the gas-phase dissociation InClI2 → InI2 + Cl; CCSD(T)//ωB97X-D3(BJ) (remark: not checked against measurements); bond dissociation energy (BDE) at 0 K: 3.61 eV
amorphous Si3N4 with surface densities of 4.3 NH2 and 4.3 NH per nm², reaction N-H* + MoCl5 → N-MoCl4* + HCl at a full inhibitor layer of 1,2,4-triazole (bound by triazole + NH2* → C2H2N3* + NH3; 3.4 per nm²), less one molecule per cell,, 1.16 nm² cell; r2SCAN+rVV10 (remark: not checked against measurements; its edge-sharing tetrahedra may be unusually reactive; one patch of a glass that a learned potential made; the slab has a lower form); final-state energy with products adsorbed, relative to reactants at infinite separation: -0.42 eV; reaction energy between isolated reactants and isolated products: -0.17 eV
4H-carborundum, O_{C}-O_{i}, 4H polytype, charge +1, spin 1/2, on the hexagonal site of C, about Cs symmetry, nucleus: Si with 4 C at 1.86 to 1.89 Å, 2.97 Å from the atom with the most spin, mean of 2 alike; r2SCAN on HSE06 geometries (remark: this charge is never the stable one); Voronoi spin population of the atom: 0.016 electrons
adsorbed acacH on Mo(111), Hacac: acetylacetone (enol); optB88-vdW//rev-vdW-DF2 (remark: the same calculation in rev-vdW-DF2 missed its lab check on binding energies); harmonic Gibbs free energy of adsorption at 10 Pa and 200 °C: -1.09 eV; harmonic Gibbs free energy of adsorption at 10 Pa and 300 °C: -0.78 eV; harmonic Gibbs free energy of adsorption at 10 Pa and 400 °C: -0.48 eV
CoCl⁻ + OH channel of dissociative attachment to CoCl(OH) in the gas phase; CCSD(T)//ωB97X-D3(BJ) (remark: not checked against measurements); thermochemical reaction threshold ΔE(0 K): 2.83 eV
amorphous In-Ga mixed oxide with a molar In-to-Ga ratio of 1:5, O atom (neighbours Ga at 2.00 Å (which has 3 O), Ga at 2.04 Å (5 O), Ga at 2.05 Å (4 O), In at 2.21 Å (5 O); 2.58 Å from the defect) at an O vacancy holding one H (charge +1; as H on metal; the missing O was bonded to 3 Ga; nearest metals Ga at 2.0 Å, Ga at 2.2 Å, Ga at 2.7 Å, Ga at 3.0 Å and Ga at 3.3 Å); HSE06 ΔSCF on r2SCAN geometries (remark: not checked against measurements; a learned potential made the glass; includes a lasting rearrangement of the glass; without the cell's charged background, about 0.2 eV higher per unit of positive charge); core-electron binding energy shift ΔCEBE of O 1s from the O mean in the defect-free film: 0.53 eV
gaseous Al(iPr)Cl, name: chloro(isopropyl)aluminium; ωB97M-V//ωB97X-D3(BJ); cation relaxation energy (E_relaxed − E_neutral geometry): -0.77 eV; energy change of the anion on relaxation from the neutral geometry: -0.36 eV
layered hexagonal ZnO alloyed with Mg (33.3% of the cation sublattice), flat layers imposed, clamped to the wurtzite phase's (0001) plane at +2% biaxial strain, one quasi-random Zn32Mg16O48 cell; r²SCAN (remark: not checked against measurements); a-axis length: 3.312 Å; unit-cell edge c: 4.574 Å
substrate-free MoS2 monolayer with sulfur vacancies on 1/16 of its top-face S sites and adsorbed SiCl4, coverage 0.72 per nm², intact; HSE06-D3//r2SCAN+rVV10 (remark: not checked against measurements); E_ad (negative values indicate attraction to the surface): -0.68 eV
YIr3B2 (space group P6/mmm, #191), r2SCAN structure; PBEsol + Boltzmann transport with a constant mean free path (remark: the same calculation in r2SCAN missed its lab check; so anisotropic that a polycrystal's value can lie far from the mean); ordinary low-field Hall coefficient R_H for B ∥ a at 295 K (negative for electrons): 1.19 ×10⁻¹⁰ m³/C; low-field ordinary Hall coeff. (295 K, B ∥ c, n-type negative): -6.07 ×10⁻¹⁰ m³/C; direction-averaged ordinary low-field Hall coefficient R_H at 295 K (negative for electrons): -1.23 ×10⁻¹⁰ m³/C
H in place of one Al atom 2.5 Å below the Al/Sc-terminated Al3Sc(111) surface, H sits at the side of the vacancy, whose formation is included; r2SCAN+rVV10 on rescaled rev-vdW-DF2 geometries (remark: the same calculation in rev-vdW-DF2 missed its lab check on pure metals; metastable, as the impurity lies lower away from the site); substitution energy (H taken from gaseous ½ H2, Al returned to solid Al): 1.62 eV; energy change on moving the impurity to this site from an equivalent site 4.9 Å below the surface: -0.06 eV
gas-phase dissociative electron attachment e⁻ + WO(NMe2) → W(NMe2)⁻ + O; B2GP-PLYP-D3(BJ)//ωB97X-D3(BJ) (remark: not checked against measurements); thermochemical reaction threshold ΔE(0 K): 7.19 eV
gaseous Sn(OMe)2, name: dimethoxotin; ωB97M-V without VV10//ωB97X-D3(BJ) (remark: not checked against measurements); isotropic static electronic polarizability: 11.3 Å3
reaction of [Sr(H2O)9]²⁺ with C3H2O4²⁻ in water to give [Sr(C3H2O4)(H2O)6] and 3 H2O, ligand, in any protonation state: malonate; ωB97M-V/C-PCM//B3LYP-D4 with no outer waters (remark: the same calculation in ωB97M-V/SMD missed its lab check); log10 of the association constant at 25 °C: 11.1
cleavage of hydrogen from surface-bound SiH2Cl2, with SiHCl2 and H both staying adsorbed, on C54-TiSi2(111) terminated by silicon; harmonic transition-state theory on rev-vdW-DF2 (remark: this method missed its lab check on barriers; no saddle, as the path falls straight to the products); log10 k_f(200 °C) in s⁻¹: 12.7; log10 k_f(300 °C) in s⁻¹: 12.7; log10 k_f(400 °C) in s⁻¹: 12.6; log10(k_rev/s⁻¹) at 300 °C, per site at unit coverages: 8.4; log₁₀ of the surface reaction probability per collision from the gas phase at 300 °C: -0.1
FSG (SiOF) with 7 at.% F (modeled as Si36F8O68), reaction Si-O + H2O → Si-OH + H-O of one molecule with one Si-O bond, at one 1.63 Å bond picked for a low transition state and for a low product, with the attacked Si bonded to 4 O, and the leaving O to 2 Si at an angle of 123° to the bond, with the molecule beside it, before it reacts; r2SCAN+rVV10 (remark: the glass is a bond-switching model); net charge on the attacked Si by Bader partitioning: 3.26 e; leaving O Bader charge: -1.63 e; Bader effective charge of the O atom originating from the molecule: -1.30 e; net Bader charge on the transferring H: 0.65 e
dissociative electron attachment to gas-phase BH2(CF3) yielding H⁻ and BH(CF3); r2SCAN-D4//ωB97X-D3(BJ) (remark: not checked against measurements); thermochemical reaction threshold ΔE(0 K): 3.67 eV
Si(111) with a full layer of H, one on each top Si atom, etch step (*Si)3SiH + NH3(g) → (*Si)2SiH(NH2) + *SiH (NH3 breaking the Si-Si back bond), 1.15 nm² cell; RPBE//r2SCAN+rVV10 (remark: r2SCAN+rVV10 missed its lab check on barriers); barrier height measured from the adsorbed state: 2.07 eV; transition-state energy vs. reactants at infinite separation: 2.16 eV; backward reaction barrier: 0.95 eV; overall barrier (largest rise from any state to a later one): 2.16 eV
aqueous conversion of [Mg(C3H2O4)(H2O)4] (octahedral, singlet, ligand bound by 2 carboxyl O) to [Mg(C3H2O4)(H2O)5] (octahedral, singlet, ligand bound by 1 carboxyl O), balanced by liquid water; ligand, in any protonation state: malonate; r2SCAN-D4/SMD//B3LYP-D4 with no outer waters (remark: not checked against measurements); standard free energy change ΔG° at 25 °C: 16.2 kJ mol⁻¹
amorphous MoO3 with 4.1 OH/nm² (model of the native oxide on Mo), reaction O-H* + HfCpCl3 → O-HfCl3* + CpH (HfCpCl3 = trichloro(cyclopentadienyl)hafnium), 1.46 nm² cell; HSE06-D3(BJ)//r2SCAN+rVV10 (remark: not checked against measurements; one patch of a glass that a learned potential made); final-state energy with products adsorbed, relative to reactants at infinite separation: -0.46 eV; reaction energy between isolated reactants and isolated products: -0.10 eV; reaction energy including product desorption, relative to the separated reactants, with the surface annealed: -0.48 eV; desorption energy E_des of the gas-phase product: 0.36 eV
reactant-side complex along the gas-phase abstraction path from AlH(CH3)2 + NH2 to AlH(CH2)(CH3) + NH3, doublet; PBE0-D3(BJ)//ωB97X-D3(BJ) (remark: not checked against measurements); enthalpy at 298 K with respect to the infinitely separated reactants: -139.2 kJ mol⁻¹
the gas-phase dissociative ionization e⁻ + OiPr → Me2CO⁺ + H + 2 e⁻, parent molecule: isopropoxyl radical; B2GP-PLYP-D3(BJ)//ωB97X-D3(BJ) (remark: not checked against measurements); thermochemical reaction threshold ΔE(0 K): 10.00 eV
amorphous Ga-Zn mixed oxide with a molar Ga-to-Zn ratio of 2:1, O atom (bonded to 2 Ga and 1 Zn; 3.31 Å from the defect) at an O vacancy holding one H (charge +1; as H on metal; the missing O was bonded to 3 Ga; nearest metals Ga at 1.8 Å, Ga at 2.0 Å, Ga at 2.3 Å, Ga at 3.3 Å and Zn at 3.4 Å); LAK on r2SCAN geometries (remark: such values missed their lab check; a learned potential made the glass); C_Q(¹⁷O): 4.85 MHz
Ta-doped polar orthorhombic (Pca2_1) ZrO2 with Ta on 12.5% of the cation sites and compensating vacancies on 3.12% of the cation sites, stress-free, one quasi-random Zr27Ta4O64 cell, uniform polarization reversal with oxygen crossing the cation planes, through Pbcm; HSE06 on r2SCAN+rVV10 geometries (remark: not checked against measurements); ΔE_sw (switching barrier): 154.4 meV per formula unit